DFT results

## PbS (lead sulfide) [Cmcm, no. 63], hole carriers
r²SCAN + spin-orbit coupling results
remark: The undoped crystal's own electrons and holes change the coefficient by 10 μV/K or more up to 10¹⁸ per cm³ at 900 K, and the second set's often at heavier doping and lower temperature too. Those values hang on the gap, and on giving electrons and holes the same relaxation time. r2SCAN usually makes a gap too narrow. HSE06 gives these bands a gap of 1.29 eV
highest power factor over relaxation time (300 K): 17 ×10¹⁰ W/(m K² s)
highest power factor over relaxation time (600 K): 43 ×10¹⁰ W/(m K² s)
highest power factor over relaxation time (900 K): 84 ×10¹⁰ W/(m K² s)